1. RhNiP (P4/nmm): HSE (remark: doubtful: it includes the strain energy of another functional's geometry) ΔEf -0.8 eV/atom
2. CaPdAs (P-6m2): r²SCAN ΔEf -1.1 eV/atom
3. Y2La4Ge3Se3 (C2/m): HSE (remark: doubtful: it includes the strain energy of another functional's geometry) ΔEf -1.6 eV/atom
4. Hg3BiI3 (Pm): HSE (remark: doubtful: it includes the strain energy of another functional's geometry) ΔEf -0.3 eV/atom
5. In6NSb5 (Pmm2): PET-OMAD-S (machine-learned potential) ΔEf 0.0 eV/atom
6. C16H12Se2 (P21): SevenNet-l3i5+D3(BJ) (machine-learned potential) ΔEf 0.0 eV/atom
7. NiCr3 (Pm-3n): TM (remark: doubtful: it includes the strain energy of another functional's geometry) ΔEf 0.1 eV/atom
8. Fe2ZrB4 (Immm): GGA-PBEsol ΔEf -0.6 eV/atom
9. FeCoNi2 (Pmm2): GGA-PBEsol ΔEf -0.1 eV/atom
10. Hf2CN4 (P-3m1): r²SCAN ΔEf -1.3 eV/atom
11. GaHf2N (R-3m): GGA-PBEsol ΔEf -1.2 eV/atom
12. GaTi6Si (P-6m2): AM05 (remark: doubtful: it includes the strain energy of another functional's geometry) ΔEf -0.4 eV/atom